Ge3SiS8 in C2
functional: r²SCAN
clamped-ion permittivity ε∞ computed with the r2SCAN functional: 4.92

ordered In0.25Ga0.75S in P63/mmc
functional: r2SCAN+rVV10
calculated density: 4.10 g/cm³
energy relative to competing phases: 27 meV atom⁻¹
cohesive energy of the solid: 3.74 eV atom⁻¹

LiAu2Sn in Fm-3m
functional: r²SCAN
average volume per atom: 18.1 Å³/atom

Mg2Ta2V2O9 in P-3c1
functional: r²SCAN
average volume per atom: 10.9 Å³/atom